At the DFT (r2SCAN) level, orthorhombic MnNiGe [Pnma, orthorhombic] (remark: the magnetic order is undecided) shows a total magnetic moment per atom of 1.1 μB/atom.
At the DFT (r2SCAN) level, Pm3Au5 [P-62m] (remark: 4f moments left out) shows a total magnetic moment per atom of 0.0 μB/atom.
At the r2SCAN+rVV10 level, La3CuSiS7 [P63, hexagonal] shows a total magnetic moment per atom of 0.0 μB/atom.
According to DFT (r2SCAN), CaAg24Mg7F48 [P-1, triclinic] (remark: the magnetic order is undecided) has a total magnetic moment per atom of 0.1 μB/atom.
According to DFT (r2SCAN), Co4Pd5 [I4/mmm] has a total magnetic moment per atom of 1.1 μB/atom.
According to r2SCAN+rVV10, CsSbSe2 [P-1] has a total magnetic moment per atom of 0.0 μB/atom.
According to optB86b-vdW, BiSbTe3 [R3m] has a total magnetic moment per atom of 0.0 μB/atom.
At the DFT (r2SCAN) level, MgNi4As2 [P42/mnm] shows a total magnetic moment per atom of 0.0 μB/atom.
At the DFT (r2SCAN) level, Tb2Pd3Al9 [Cmcm, orthorhombic] (remark: 4f moments left out) shows a total magnetic moment per atom of 0.0 μB/atom.
At the DFT (r2SCAN) level, Li32Ta31SbO64 [P-6m2, hexagonal] shows a total magnetic moment per atom of 0.0 μB/atom.
According to DFT (r2SCAN), BiZrO4 [P-1, triclinic] has a total magnetic moment per atom of 0.0 μB/atom.
According to DFT (LDA), TcAl6 [Cmcm, orthorhombic] has a total magnetic moment per atom of 0.0 μB/atom.
At the DFT (r2SCAN) level, Nd5Ir3 [I4/mcm] (remark: 4f moments left out) shows a total magnetic moment per atom of 0.0 μB/atom.
At the DFT (r2SCAN) level, Cd7Zn8SnSe8S8 [P1, triclinic] shows a total magnetic moment per atom of 0.0 μB/atom.
According to PBE0, CaZrV2O8 [I-4m2, tetragonal] has a total magnetic moment per atom of 0.0 μB/atom.
At the DFT (r2SCAN) level, tantalum digermanide [P6222, hexagonal] shows a total magnetic moment per atom of 0.0 μB/atom.